{"compound": "Ti2CS", "space_group": "P63/mmc", "method": "r²SCAN+D3", "C33 [GPa]": 391, "C44 [GPa]": 175, "C66 [GPa]": 129}